First-principles data

ωB97M-V//ωB97X-D3(BJ) predicts that SiCl2⁺ formation via neutral loss of H2O from SiCl2(OH2)⁺ in the gas phase (remark: not checked against measurements) has an energy of dissociation at 0 K of 1.83 eV.
ωB97M-V//ωB97X-D3(BJ) predicts that the gas-phase dissociation P(SH)3⁻ (in loosely held pieces) → P(SH)2 + SH⁻ (remark: not checked against measurements) has an energy of dissociation at 0 K of 1.51 eV.
ωB97M-V//ωB97X-D3(BJ) gives the gas-phase dissociation Mo(CO)3(CNMe)⁺ → Mo(CO)3⁺ + CNMe (CNMe: methyl isocyanide) (remark: not checked against measurements; far from the other functionals) an energy of dissociation at 0 K of 2.49 eV.
ωB97M-V//ωB97X-D3(BJ) predicts that the gas-phase dissociation Al(iPr)Cl2⁺ → AlCl2⁺ + iPr (remark: not checked against measurements) has an energy of dissociation at 0 K of 1.92 eV.
ωB97M-V//ωB97X-D3(BJ) predicts that the gas-phase dissociation Cu(OEt)⁺ → Cu + OEt⁺ (rearranged) (remark: not checked against measurements) has an energy of dissociation at 0 K of 0.63 eV.
ωB97M-V//ωB97X-D3(BJ) predicts that the gas-phase dissociation Pd(OAc)⁺ → Pd + OAc⁺ (rearranged) (remark: not checked against measurements) has an energy of dissociation at 0 K of 1.79 eV.
ωB97M-V//ωB97X-D3(BJ) gives the reaction HNiPr2⁺(g) → (CH3)2CHNHC(CH3)2(g) + H⁺(g) (parent molecule: diisopropylamine) (remark: not checked against measurements) an energy of dissociation at 0 K of 9.48 eV.
ωB97M-V//ωB97X-D3(BJ) gives SH⁺ formation by elimination of neutral Ti(SH)2 from gas-phase Ti(SH)3⁺ (remark: not checked against measurements; unsure, as CCSD(T) disagrees) an energy of dissociation at 0 K of 5.66 eV.
ωB97M-V//ωB97X-D3(BJ) gives the gas-phase dissociation SnFCl⁻ → SnCl + F⁻ (remark: not checked against measurements) an energy of dissociation at 0 K of 3.08 eV.
ωB97M-V//ωB97X-D3(BJ) gives the gas-phase dissociation CH2OMe⁻ (rearranged) → CH3OCH⁻ + H (parent molecule: methoxymethyl radical) (remark: not checked against measurements) an energy of dissociation at 0 K of 5.50 eV.
ωB97M-V//ωB97X-D3(BJ) gives the gas-phase dissociation AuCl(NH3)⁻ (in loosely held pieces) → Au(NH3)⁻ (as loosely held pieces) + Cl (remark: not checked against measurements; unsure, as CCSD(T) disagrees) an energy of dissociation at 0 K of 3.10 eV.
ωB97M-V//ωB97X-D3(BJ) gives the gas-phase dissociation GaMe(CF3)⁺ → Ga(CF3)⁺ + CH3 (remark: not checked against measurements) an energy of dissociation at 0 K of 2.80 eV.
ωB97M-V//ωB97X-D3(BJ) predicts that the gas-phase dissociation OsF6⁻ → OsF5⁻ + F (remark: not checked against measurements) has an energy of dissociation at 0 K of 4.74 eV.
ωB97M-V//ωB97X-D3(BJ) predicts that the gas-phase dissociation AlMe2(tBu)⁺ → AlMe2 + tBu⁺ (remark: not checked against measurements) has an energy of dissociation at 0 K of 2.01 eV.
ωB97M-V//ωB97X-D3(BJ) gives the reaction YI2⁺(g) → YI(g) + I⁺(g) (remark: not checked against measurements; includes a large, rough spin-orbit shift) an energy of dissociation at 0 K of 7.27 eV.
ωB97M-V//ωB97X-D3(BJ) predicts that the gas-phase dissociation Hhfac⁺ → CF3C(OH)CHCO⁺ + CF3 (parent molecule: hexafluoroacetylacetone (enol)) (remark: not checked against measurements) has an energy of dissociation at 0 K of 0.43 eV.
ωB97M-V//ωB97X-D3(BJ) gives the gas-phase dissociation Mo(CO)2(NO)⁻ → Mo(CO)(NO)⁻ + CO (remark: not checked against measurements; unsure, as CCSD(T) disagrees; the double hybrid and the other functionals disagree; spin-contaminated) an energy of dissociation at 0 K of 1.89 eV.
ωB97M-V//ωB97X-D3(BJ) predicts that the gas-phase dissociation 1,2,4,5-C6H2F4⁺ → C6H2F3 (SMILES Fc1[c]cc(F)c(F)c1) + F⁺ (parent molecule: 1,2,4,5-tetrafluorobenzene) (remark: not checked against measurements) has an energy of dissociation at 0 K of 13.70 eV.
ωB97M-V//ωB97X-D3(BJ) predicts that bond cleavage in gaseous NiHBr⁻ yielding NiBr⁻ and a neutral H atom (remark: not checked against measurements; a ground state's spin is unsure) has an energy of dissociation at 0 K of 3.52 eV.
ωB97M-V//ωB97X-D3(BJ) gives bond cleavage in gaseous PHBr⁻ yielding PBr⁻ and a neutral H atom (remark: not checked against measurements) an energy of dissociation at 0 K of 3.37 eV.
ωB97M-V//ωB97X-D3(BJ) gives the gas-phase dissociation HfCp(NMe2)⁺ (rearranged) → Hf(NMe2)⁺ + Cp (remark: not checked against measurements) an energy of dissociation at 0 K of 4.54 eV.
ωB97M-V//ωB97X-D3(BJ) gives the gas-phase dissociation GaMe2Br⁻ → GaMe2 + Br⁻ (remark: not checked against measurements) an energy of dissociation at 0 K of 1.32 eV.
ωB97M-V//ωB97X-D3(BJ) predicts that the reaction GaHCl⁺(g) → GaCl(g) + H⁺(g) (remark: not checked against measurements) has an energy of dissociation at 0 K of 6.86 eV.
ωB97M-V//ωB97X-D3(BJ) gives InCl2(NiPr2)⁻(g) → InCl2(g) + NiPr2⁻(g) (remark: not checked against measurements) an energy of dissociation at 0 K of 3.46 eV.